DFT results

ordered In0.8Ga0.2As0.2Sb0.8(11-20) surface (space group R3m), 4.5 Å thin film | HSE06 (remark: doubtful: it includes the strain energy of another functional's geometry) | surface energy 0.35 J/m²
Y2CuO4 (space group Cmce), (110) surface, 7.4 Å film | SevenNet-l3i5 (machine-learned potential) | surface energy 1.38 J/m²
MoZr2Mg(110) surface (space group P4/mmm), 9.6 Å thin film | LDA (remark: doubtful: it includes the strain energy of another functional's geometry) | surface energy 1.80 J/m²
Ga2Pt4Ca3(001) surface (space group C2/m), 16.9 Å thin film | HSE06 (remark: doubtful: it includes the strain energy of another functional's geometry) | surface energy 0.98 J/m²
RuMnCaSi2(100) surface (space group I-4m2), 6.0 Å thin film | r2SCAN | surface energy 1.76 J/m²
AgPt5(100) surface (space group Cmmm), 7.9 Å thin film | WC (remark: doubtful: it includes the strain energy of another functional's geometry) | surface energy 1.98 J/m²
MgInSnBi (space group P4mm), (110) surface, 7.3 Å film | r2SCAN+SOC (remark: doubtful: it includes the strain energy of another functional's geometry) | surface energy 0.36 J/m²
Cu4Ni4Pd(001) surface (space group I4/mmm), 5.3 Å thin film | optPBE-vdW (remark: doubtful: it includes the strain energy of another functional's geometry) | surface energy 1.88 J/m²
GaPd2Sr2(010) surface (space group C2/c), 11.9 Å thin film | MACE-MPA-0 (machine-learned potential) | surface energy 0.68 J/m²
MnTa(110) surface (space group Pm-3m), 12.8 Å thin film | optPBE-vdW (remark: doubtful: it includes the strain energy of another functional's geometry) | surface energy 3.02 J/m²
Zn3Ni2PtZr3(10-10) surface (space group P-62m), 18.0 Å thin film | MS-PBEl (remark: doubtful: it includes the strain energy of another functional's geometry) | surface energy 2.14 J/m²
Sn2Al3CoY3(10-10) surface (space group P-62m), 12.4 Å thin film | r2SCAN | surface energy 1.08 J/m²
Rh2Ru(11-20) surface (space group P-3m1), 5.3 Å thin film | r2SCAN | surface energy 2.83 J/m²
InSbSnS (space group R3m), (11-20) surface, 7.1 Å film | r2SCAN+rVV10 | surface energy 0.38 J/m²
MnCoGe (space group Pnma), (010) surface, 7.4 Å film | PBEsol | surface energy 2.18 J/m²
copper(II) hexafluorozirconate(001) surface (space group C2/m), 8.3 Å thin film | r2SCAN+D3(BJ)-ATM (remark: doubtful: it includes the strain energy of another functional's geometry) | surface energy 0.25 J/m²